Computed values

HSE06 predicts that Cd2Sn3O8 (C2/m) has a computed lowest direct bandgap of 2.91 eV.
r2SCAN predicts that monoclinic PrBiHf₂O₇ (P2₁) has a lattice thermal conductivity along the most conductive direction at 300 K (BTE, r2SCAN) of 1.75 W/(m·K).
r2SCAN predicts that orthorhombic KGeTaO₅ (Pna2₁) has a shear elastic modulus of 47 GPa and a modulus of elasticity in tension of 115 GPa.
r2SCAN, Reuss's bound at 300 K predicts that calcite LuBO₃ has a r2SCAN Reuss-averaged bulk modulus at 300 K of 150.2 GPa.
HSE06 with spin-orbit coupling where it matters, over all directions predicts that ZnGeF6 (R-3) has an average electron effective mass of 0.54 m₀.
r2SCAN+rVV10 gives hexagonal NF₃ (P6₃mc) a density ρ of 2.18 g/cm³, a signed distance to the hull of all other phases (positive above) of -488 meV per atom and an energy of cohesion of 2.43 eV/atom.
r2SCAN+rVV10 predicts that tetragonal Tl₃PbZrSe₄I (P4₁) has a total magnetic moment per atom of 0.00 μB per atom.
phonons alone in r2SCAN, at 300 K predicts that tetragonal Na₄Ag₃Al₁₀Si₄ (I4/mmm) (spin-orbit: if heavy) has a r2SCAN electron-phonon resistivity at 300 K, SOC-corrected where applicable of 26.30 micro-ohm cm and an electron mean free path λ at 300 K (r2SCAN, with any SOC correction) of 15.2 nm.
HSE06 gives rhombohedral Cu₃Mg₂SbO₆ (R-3c) a computed bandgap energy of 2.53 eV.
r2SCAN+U gives tetragonal MgNiO₂ (I4₁/amd) (temperature: 300) (remark: without scattering by spins) a maximum directional κL at 300 K from the r2SCAN+U phonon Boltzmann transport equation of 37.62 W/(m·K), an average lattice thermal conductivity of the isotopically pure crystal at 300 K (BTE, r2SCAN+U) of 38.04 W/(m·K), a κL along a at 300 K (BTE, r2SCAN+U) of 37.62 W/(m·K), a κ_lat,b (300 K, BTE, r²SCAN+U) of 37.62 W/(m·K) and a phonon thermal conductivity in the c direction at 300 K from the BTE with r2SCAN+U force constants of 35.74 W/(m·K).
r2SCAN gives hexagonal W₃Be₄C₅ (P-6m2) (remark: only rough, in a semimetal) a middle principal plasma frequency normalised by the highest of 1.
r2SCAN+U with independent particles and r2SCAN+U's gap, at long wavelengths gives triclinic Ca₃Y₉Al₁₈CrSiO₄₈ (P1) a Δn(ω→0) in the IPA of 0.032 and a n(0) (IPA) of 1.99.
r2SCAN, from the optical spectrum gives Ca4ZrN3 (P21/m) (wavelength: 633, thickness: 10) a free-carrier plasma frequency ωp of 1.91 eV.
r2SCAN gives monoclinic Ca₂OBr₂ (P2₁/m) a bulk modulus B of 25 GPa.
r2SCAN predicts that SrPbDyTaO6 (P21/c) (remark: 4f moments left out) has a total magnetic moment per atom of 0.00 μB per atom.
r2SCAN+rVV10 predicts that monoclinic In₃SbTe₃(310) (Cm) has a γ_surf of 0.48 J m-2.
HSE06 with spin-orbit coupling gives TlBiO2 (Pm) a uniaxial spin fraction at the CB edge (HSE06) of 77 %, a conduction-band-edge spin splitting calculated with HSE06 of 187 meV, an Eg (HSE06+SOC) of 1.47 eV, a single-axis spin fraction at the valence band edge in HSE06 of 71 %, a VBM spin splitting (HSE06) of 109 meV and a linear spin-splitting coefficient at the valence band maximum (HSE06) of 0.97 eV Å.
the Boltzmann equation for a metal (on r2SCAN's electron-phonon coupling, with PBEsol's spin-orbit correction) predicts that cubic Li₂NiSn (F-43m) (spin-orbit: if heavy) has a phonon-limited electrical resistivity at 300 K of 7.60 micro-ohm cm, a ρph(300 K) along the best-conducting direction (r2SCAN, SOC-corrected where applicable) of 7.60 micro-ohm cm, a ρ_max/ρ_min over directions (r2SCAN, SOC-corrected where applicable) of 1.00, an electron mean free path λ at 300 K (r2SCAN, with any SOC correction) of 11.9 nm, a r2SCAN Drude scattering time τ of electrons at 300 K, including any SOC correction of 15.1 fs and a ρ(300 K) for 8 nm × 8 nm wire (r2SCAN, SOC-corrected where applicable) of 18.4 micro-ohm cm.
HSE06 predicts that orthorhombic BaIn₄Te₇ (Pmn2₁) has a computed lowest direct bandgap of 1.59 eV and a computed band-gap energy (incl. SOC) of 1.37 eV.
r2SCAN predicts that the (10-1) surface of two-layer pseudowollastonite (CaSiO₃) has an ionization potential of 7.08 eV.
r2SCAN predicts that monoclinic Ag₃IO₆ (C2/m) has a V/N of 14.2 Å³ per atom.
r2SCAN predicts that monoclinic CoGaO₃(100) (C2/m) (nonmagnetic calculation) has a γ_surf of 1.24 J m-2.
r2SCAN+rVV10 gives tetragonal Ba₅PdHf₄O₁₄(110) (P4/m) a γ_surf of 1.72 J m-2.
r2SCAN, from the optical spectrum predicts that cubic NiAlSi (F-43m) has a free-carrier plasma frequency ωp of 7.38 eV.
r2SCAN gives YHf2N (P63/mmc) a computed bandgap energy of 0.00 eV.
Boltzmann equation in r2SCAN gives hexagonal Ag₂V₂Te₃ (P6₃/mmc) (temperature: 300) (remark: without scattering by spins) a κl,avg (300 K, phonon BTE, r2SCAN) of 0.74 W/(m·K), a minimum over directions of the lattice thermal conductivity κl at 300 K from r2SCAN Boltzmann transport of 0.72 W/(m·K) and an anisotropy factor κ_lat(max)/κ_lat(min) at T = 300 K from the BTE with the r2SCAN meta-GGA of 1.08.
r2SCAN+U+rVV10 gives trigonal MnZr₂Cl₆(0001) (P-3m1) a γ_surf of 0.14 J m-2.
r2SCAN predicts that trigonal Ru₂IrZnSi₂ (P-3m1) has an enthalpy of formation of -0.56 eV/atom.
AMSET (on HSE06's bands) predicts that monoclinic Sn₃S₄ (C2/m) has an electron mobility in the photodiode of 178.0 cm²/Vs and a photodiode hole mobility μh of 75.8 cm²/Vs.
r2SCAN+rVV10 gives PbSn3O8 (P2/m) an enthalpy of formation of -1.71 eV/atom.
r2SCAN gives monoclinic Hf₃C₂O (C2/m) a total magnetic moment per atom of 0.00 μB per atom.
r2SCAN+rVV10 gives the (10-10) surface of K3LiCuSiAs3 (P-6) a γ_surf of 0.49 J m-2.